Task: estimate the r²SCAN shifted to the HSE06 gap result for VFeNaS3 in P21/m, monoclinic.
Answer: zero-frequency electronic refractive index 2.71, high-frequency relative permittivity 7.43, index of refraction at 589 nm 3.32, long-wavelength refractive-index anisotropy 0.728, Δn at 589 nm 1.680 and energy at which direct absorption first reaches 1 per micrometre 1.70 eV

Task: estimate the r²SCAN+U shifted to the HSE06 gap result for CoNiKF6 in C2, monoclinic.
Answer: zero-frequency electronic refractive index 1.50, high-frequency relative permittivity 2.25, index of refraction at 589 nm 1.53, long-wavelength refractive-index anisotropy 0.052, Δn at 589 nm 0.068 and Abbe number V_d 17

Q: What does r²SCAN+U shifted to the HSE06 gap give for CeBa2RbBr8 in P2/m, monoclinic?
A: The zero-frequency electronic refractive index is 1.60, the high-frequency relative permittivity is 2.57, the index of refraction at 589 nm is 1.62, the long-wavelength refractive-index anisotropy is 0.033, the Δn at 589 nm is 0.034 and the Abbe number V_d is 51.

Measurements on CoF3 (R-3c) find a refractive index of 1.726 (at 589 nm, along c).
Q: What does r²SCAN+U shifted to the HSE06 gap give for CoF3 in P3121, trigonal?
A: The zero-frequency electronic refractive index is 1.63, the high-frequency relative permittivity is 2.64, the index of refraction at 589 nm is 1.67, the long-wavelength refractive-index anisotropy is 0.015, the Δn at 589 nm is 0.017 and the Abbe number V_d is 20.

Q: What does r²SCAN shifted to the HSE06 gap give for Ba6Ge2N in P21/c, monoclinic?
A: The zero-frequency electronic refractive index is 3.71, the high-frequency relative permittivity is 13.8, the index of refraction at 589 nm is 3.13, the long-wavelength refractive-index anisotropy is 0.239, the Δn at 589 nm is 0.365 and the energy at which direct absorption first reaches 1 per micrometre is 0.95 eV.

Task: estimate the r²SCAN+rVV10 shifted to the HSE06 gap result for Cu3Rb2Br8 in P-1, triclinic.
Answer: zero-frequency electronic refractive index 2.01, high-frequency relative permittivity 4.07, index of refraction at 589 nm 2.47, long-wavelength refractive-index anisotropy 0.298, Δn at 589 nm 0.677 and energy at which direct absorption first reaches 1 per micrometre 2.09 eV

Task: estimate the r²SCAN+U shifted to the HSE06 gap result for Li2FeBr4 in Cmmm.
Answer: zero-frequency electronic refractive index 1.89, high-frequency relative permittivity 3.56, index of refraction at 589 nm 1.93, long-wavelength refractive-index anisotropy 0.034, Δn at 589 nm 0.041 and Abbe number V_d 28